Calculated properties

formula & symmetry & method & result \\
\hline
K2ScH5 & P4/mmm & PBEsol & softest optical mode frequency at q = 0 (negative if unstable) -191.0 cm⁻¹; mean clamped-ion dielectric constant 2.952; orientationally averaged refractive index in the long-wavelength limit 1.718; birefringence (ne − no) 0.164 \\
Cu2ZnGeSe3Te & No. 8 & r2SCAN & softest optical mode frequency at q = 0 (negative if unstable) 59.70 cm⁻¹ \\